gas-phase ion-pair formation e⁻ + AlCl(OEt) → Al(OEt)⁺ + Cl⁻ + e⁻ by CCSD(T)//ωB97X-D3(BJ) (remark: not checked against measurements) -> thermodynamic threshold energy at 0 K 8.07 eV
neutral loss of NH3 on electron ionization of gaseous TiF3(NH3) (products: TiF3⁺ + NH3 + 2 e⁻) by PBE0-D3(BJ)//ωB97X-D3(BJ) (remark: not checked against measurements) -> thermodynamic threshold energy at 0 K 10.35 eV
the gas-phase dissociative electron attachment e⁻ + AcOnBu → CH3C(O)OCH2⁻ + nPr, parent molecule: butyl acetate by B2GP-PLYP-D3(BJ)//ωB97X-D3(BJ) (remark: not checked against measurements) -> thermodynamic threshold energy at 0 K 3.22 eV
gas-phase dissociative ionization e⁻ + BH2(tBu) → BH2 + tBu⁺ + 2 e⁻ by ωB97M-V//ωB97X-D3(BJ) (remark: not checked against measurements) -> thermodynamic threshold energy at 0 K 10.73 eV
gas-phase electron-impact dissociative ionization GeH(OH)2 + e⁻ → H⁺ + Ge(OH)2 + 2e⁻ by r²SCAN-D4//ωB97X-D3(BJ) (remark: not checked against measurements) -> thermodynamic threshold energy at 0 K 14.81 eV
gas-phase dissociative ionization e⁻ + SeHEt → SeH⁺ + C2H5 + 2 e⁻ by r²SCAN-D4//ωB97X-D3(BJ) (remark: not checked against measurements) -> thermodynamic threshold energy at 0 K 12.25 eV
gas-phase dissociative ionization e⁻ + SnHEt → SnEt⁺ + H + 2 e⁻ by PBE0-D3(BJ)//ωB97X-D3(BJ) (remark: not checked against measurements) -> thermodynamic threshold energy at 0 K 9.21 eV
gas-phase ion-pair formation e⁻ + SiCl3(NHtBu) → SiCl2(NHtBu)⁺ + Cl⁻ + e⁻ by r²SCAN-D4//ωB97X-D3(BJ) (remark: not checked against measurements) -> thermodynamic threshold energy at 0 K 7.78 eV
gas-phase dissociative ionization e⁻ + AlMe2(AsH3) → AlMe(AsH3) + CH3⁺ + 2 e⁻ by PBE0-D3(BJ)//ωB97X-D3(BJ) (remark: not checked against measurements) -> thermodynamic threshold energy at 0 K 12.20 eV
gas-phase ion-pair formation e⁻ + B(O)Me → BMe⁺ + O⁻ + e⁻ by r²SCAN-D4//ωB97X-D3(BJ) (remark: not checked against measurements) -> thermodynamic threshold energy at 0 K 16.31 eV
gas-phase dissociative ionization e⁻ + Ga(MeCp)Me2 → Ga(MeCp)Me⁺ + CH3 + 2 e⁻ by ωB97M-V//ωB97X-D3(BJ) (remark: not checked against measurements) -> thermodynamic threshold energy at 0 K 8.33 eV
gas-phase ion-pair process e⁻ + As(NCO)3 → As(NCO)2⁺ + NCO⁻ + e⁻ by PBE0-D3(BJ)//ωB97X-D3(BJ) (remark: not checked against measurements) -> thermodynamic threshold energy at 0 K 7.94 eV
electron-attachment-induced dissociation of gaseous SeF into Se⁻ and a neutral fluorine atom by r²SCAN-D4//ωB97X-D3(BJ) (remark: not checked against measurements) -> thermodynamic threshold energy at 0 K 1.43 eV
gas-phase dissociative electron attachment e⁻ + Si(NHtBu)2 → Si(NHtBu) + NHtBu⁻ by r²SCAN-D4//ωB97X-D3(BJ) (remark: not checked against measurements) -> thermodynamic threshold energy at 0 K 3.07 eV
the gas-phase dissociative ionization e⁻ + Pt(CO)2(OH2) → Pt(CO)(OH2) + CO⁺ + 2 e⁻ by r²SCAN-D4//ωB97X-D3(BJ) (remark: not checked against measurements) -> thermodynamic threshold energy at 0 K 15.03 eV
WCl⁻ formation by electron attachment to gas-phase WOCl with loss of a neutral oxygen atom by ωB97M-V//ωB97X-D3(BJ) (remark: not checked against measurements) -> thermodynamic threshold energy at 0 K 5.77 eV
the gas-phase dissociative electron attachment e⁻ + PbBr2 → PbBr + Br⁻ by ωB97M-V//ωB97X-D3(BJ) (remark: not checked against measurements) -> thermodynamic threshold energy at 0 K -0.45 eV
gas-phase dissociative ionization e⁻ + In(Me-amd) → In + Me-amd⁺ (rearranged) + 2 e⁻, Me-amd: N,N'-dimethylacetamidinato by ωB97M-V//ωB97X-D3(BJ) (remark: not checked against measurements) -> thermodynamic threshold energy at 0 K 11.39 eV
gas-phase ion-pair formation e⁻ + Si(OMe)3(OPh) → Si(OMe)3⁺ + OPh⁻ + e⁻ by PBE0-D3(BJ)//ωB97X-D3(BJ) (remark: not checked against measurements) -> thermodynamic threshold energy at 0 K 8.35 eV
gas-phase dissociative ionization e⁻ + HfH(vinyl)3 → Hf(vinyl)3 + H⁺ + 2 e⁻ by PBE0-D3(BJ)//ωB97X-D3(BJ) (remark: not checked against measurements) -> thermodynamic threshold energy at 0 K 16.86 eV
the gas-phase dissociative ionization e⁻ + SnH3(SH) → SnH2(SH) + H⁺ + 2 e⁻ by ωB97M-V//ωB97X-D3(BJ) (remark: not checked against measurements) -> thermodynamic threshold energy at 0 K 16.55 eV
gas-phase dissociative ionization e⁻ + GaMe(OMe)2 → Ga(OMe)2 + CH3⁺ + 2 e⁻ by B2GP-PLYP-D3(BJ)//ωB97X-D3(BJ) (remark: not checked against measurements) -> thermodynamic threshold energy at 0 K 12.97 eV
reaction ZrCl3(NC4H8)(g) + e⁻ → ZrCl2(NC4H8)⁺(g) + Cl(g) + 2e⁻, ligand: pyrrolidino by ωB97M-V//ωB97X-D3(BJ) (remark: not checked against measurements) -> thermodynamic threshold energy at 0 K 11.71 eV
the gas-phase dissociative ionization e⁻ + As(NMe2) → As + NMe2⁺ + 2 e⁻ by r²SCAN-D4//ωB97X-D3(BJ) (remark: not checked against measurements; a ground state's spin is unsure; the ion is taken intact, though it has a lower isomer) -> thermodynamic threshold energy at 0 K 10.76 eV